## Sc6GaS4 (space group Cmcm)
DFT (r2SCAN) results
450 nm reflectance: 34 %
550 nm reflectance: 51 %
633 nm reflectance: 55 %
650 nm reflectance: 55 %

## HfNiAl₂ (space group Cmcm)
DFT (r2SCAN) results
450 nm reflectance: 46 %
550 nm reflectance: 54 %
633 nm reflectance: 55 %
650 nm reflectance: 55 %

## Zr₃SiC₂ (space group P6₃/mmc)
DFT (r2SCAN) results
450 nm reflectance: 46 %
550 nm reflectance: 53 %
633 nm reflectance: 52 %
650 nm reflectance: 53 %

## Ti2Cu3Al3 (space group Pmmm)
DFT (r2SCAN) results
450 nm reflectance: 43 %
550 nm reflectance: 44 %
633 nm reflectance: 47 %
650 nm reflectance: 48 %

## CaAu₂In₂ (space group P2₁/m)
DFT (r2SCAN) results
450 nm reflectance: 65 %
550 nm reflectance: 66 %
633 nm reflectance: 65 %
650 nm reflectance: 65 %

## MgPtAu₄ (space group C2/c)
DFT (r2SCAN) results
450 nm reflectance: 49 %
550 nm reflectance: 55 %
633 nm reflectance: 61 %
650 nm reflectance: 62 %

## Sc₂HfCu (space group P4/mmm)
DFT (r2SCAN) results
450 nm reflectance: 47 %
550 nm reflectance: 49 %
633 nm reflectance: 56 %
650 nm reflectance: 57 %

## ordered LaCoSn₀.₅Si₀.₅ (space group P4mm)
DFT (r2SCAN) results
450 nm reflectance: 43 %
550 nm reflectance: 43 %
633 nm reflectance: 43 %
650 nm reflectance: 44 %

## LiCuAu2 (space group P4/mmm)
DFT (r2SCAN) results
450 nm reflectance: 56 %
550 nm reflectance: 63 %
633 nm reflectance: 80 %
650 nm reflectance: 82 %

## ReTcO₆ (space group Fm3̄m)
DFT (r2SCAN) results
450 nm reflectance: 33 %
550 nm reflectance: 12 %
633 nm reflectance: 9 %
650 nm reflectance: 31 %

## Mg₃TaPd₁₂ (space group P4/mmm)
DFT (r2SCAN) results
450 nm reflectance: 55 %
550 nm reflectance: 62 %
633 nm reflectance: 64 %
650 nm reflectance: 64 %

## Sc₂ZnB₆ (space group Pbam)
DFT (r2SCAN) results
450 nm reflectance: 42 %
550 nm reflectance: 42 %
633 nm reflectance: 43 %
650 nm reflectance: 44 %

## La₄NSeS₂ (space group P2/m)
DFT (r2SCAN) results
450 nm reflectance: 16 %
550 nm reflectance: 8 %
633 nm reflectance: 36 %
650 nm reflectance: 43 %

## Hf₂Co₃Zn (space group R3̄m)
DFT (r2SCAN) results
450 nm reflectance: 57 %
550 nm reflectance: 56 %
633 nm reflectance: 59 %
650 nm reflectance: 59 %

## MoCr (space group Pm-3m)
DFT (r2SCAN) results
450 nm reflectance: 58 %
550 nm reflectance: 61 %
633 nm reflectance: 61 %
650 nm reflectance: 61 %

## Y₅AlSi₅ (space group Cmcm)
DFT (r2SCAN) results
450 nm reflectance: 45 %
550 nm reflectance: 48 %
633 nm reflectance: 47 %
650 nm reflectance: 47 %

## Co₃Pd (space group P6₃/mmc)
DFT (r2SCAN) results
450 nm reflectance: 68 %
550 nm reflectance: 70 %
633 nm reflectance: 70 %
650 nm reflectance: 69 %

## La₂ZnIn₃ (space group Fmmm)
DFT (r2SCAN) results
450 nm reflectance: 48 %
550 nm reflectance: 49 %
633 nm reflectance: 56 %
650 nm reflectance: 57 %

## Ti5TaC6 (space group C2/m)
DFT (r2SCAN) results
450 nm reflectance: 46 %
550 nm reflectance: 45 %
633 nm reflectance: 46 %
650 nm reflectance: 46 %

## ScNiAl₄ (space group Cmcm)
DFT (r2SCAN) results
450 nm reflectance: 59 %
550 nm reflectance: 59 %
633 nm reflectance: 59 %
650 nm reflectance: 59 %

## TaCuGe₂ (space group P4/nmm)
DFT (r2SCAN) results
450 nm reflectance: 53 %
550 nm reflectance: 54 %
633 nm reflectance: 56 %
650 nm reflectance: 57 %

## Cu₂Si (space group I4₁/amd)
DFT (r2SCAN) results
450 nm reflectance: 59 %
550 nm reflectance: 63 %
633 nm reflectance: 70 %
650 nm reflectance: 70 %

## Y₂PtGa (space group P4/mmm)
DFT (r2SCAN) results
450 nm reflectance: 46 %
550 nm reflectance: 52 %
633 nm reflectance: 61 %
650 nm reflectance: 63 %

## Sc5Ir4Pt (space group P4/mmm)
DFT (r2SCAN) results
450 nm reflectance: 30 %
550 nm reflectance: 53 %
633 nm reflectance: 65 %
650 nm reflectance: 67 %

## MgCu₃ (space group Pm3̄m)
DFT (r2SCAN) results
450 nm reflectance: 50 %
550 nm reflectance: 60 %
633 nm reflectance: 87 %
650 nm reflectance: 89 %

## Pd4AuHgAs (space group P4/mmm)
DFT (r2SCAN) results
450 nm reflectance: 54 %
550 nm reflectance: 58 %
633 nm reflectance: 61 %
650 nm reflectance: 61 %

## La4Ag3Sb8 (space group I-42m)
r²SCAN+rVV10 results
450 nm reflectance: 46 %
550 nm reflectance: 42 %
633 nm reflectance: 38 %
650 nm reflectance: 38 %

## Sr3Al2Ge2 (space group Immm)
DFT (r2SCAN) results
450 nm reflectance: 46 %
550 nm reflectance: 44 %
633 nm reflectance: 42 %
650 nm reflectance: 42 %

## Zr₁₀AuBi₆ (space group P3̄1m)
DFT (r2SCAN) results
450 nm reflectance: 44 %
550 nm reflectance: 48 %
633 nm reflectance: 50 %
650 nm reflectance: 51 %

## CaLaPt₈B₂ (space group P6/mmm)
DFT (r2SCAN) results
450 nm reflectance: 49 %
550 nm reflectance: 55 %
633 nm reflectance: 59 %
650 nm reflectance: 58 %

## BaC8 (space group P6/mmm)
DFT (r2SCAN) results
450 nm reflectance: 44 %
550 nm reflectance: 58 %
633 nm reflectance: 62 %
650 nm reflectance: 63 %

## Ta₃Nb₄Rh (space group P4/mmm)
DFT (r2SCAN) results
450 nm reflectance: 50 %
550 nm reflectance: 63 %
633 nm reflectance: 67 %
650 nm reflectance: 68 %